First-principles data

[r2SCAN meta-GGA] amorphous InGaZnO4, Ga atom (neighbours O at 1.85, 1.85 and 1.86 Å; H at 1.63 Å; nearest metal Zn at 3.17 Å; 1.63 Å from the defect) at an O vacancy holding one H (charge +1; as H on metal; the missing O was bonded to 2 Ga and 1 Zn; nearest metals Ga at 1.8 Å, Zn at 2.0 Å, Ga at 2.8 Å, Zn at 3.2 Å and In at 3.3 Å) (remark: not checked against measurements; a learned potential made the glass; without the cell's charged background, about 0.2 eV higher per unit of positive charge; with the core hole its sign may differ): ΔE_B(Ga 1s, initial state) with respect to the pristine-film Ga average = 0.55 eV, initial-state contribution to the Ga 1s binding energy shift, referenced to the same atom with no defect present = 0.24 eV